Task: estimate the PBE result for a sheet of MnNiP2S6 (+2% uniaxial strain along a shortest lattice vector).
Answer: electron affinity χ 5.2 eV

Q: What does optB88-vdW give for a sheet of W2S3Se (-1% uniaxial strain in its plane, at right angles to a shortest lattice vector) (remark: doubtful)?
A: The electron affinity χ is 3.6 eV.